First-principles data

| formula | space group | system | functional | result |
|---|---|---|---|---|
| InP (indium(III) phosphide) | - | - | MPB, on r2SCAN with the gap of HSE06 | lower wavelength bound of a waveguide's anomalous-dispersion regime 943 nm |
| Hf3Sn | P6_3/mmc | start: r²SCAN | G₀W₀@r2SCAN | inelastic lifetime τ of 2 eV electrons in the G0W0 approximation 4.1 fs; inelastic mean free path of electrons at 2 eV from one-shot GW 1.7 nm; hot-hole lifetime at 2 eV (G0W0) 3.6 fs; hole λ_inel (2 eV, G₀W₀) 1.2 nm; inelastic mean free path of electrons at 5 eV from one-shot GW 0.4 nm |
| MoO3 (molybdenum(VI) oxide) | Pmc2_1 | gap: G0W0 | the Bethe-Salpeter equation (on r2SCAN's bands, from G0W0's gap) | calculated energy of the lowest optically active exciton (with Eg from G0W0) 3.15 eV |
| Rb4Pd2PoSe2S | Pmm2 | - | vdW-DF3-opt2 | volume per atom 30 Å3/atom |